TiSi₂ (#63), vacancy-mediated Ti self-diffusion jump, jump vector (1, 0, 0) in fractional coordinates, jump length 3.53 Å / LAK + a wind-force scattering model (remark: the same calculation in r2SCAN missed its lab check; its sign is often wrong in transition metals) / electromigration wind-force coefficient K, Z*_wind × ρ, with j parallel to the jump vector (negative = force in the direction of electron flow) -378 uOhm cm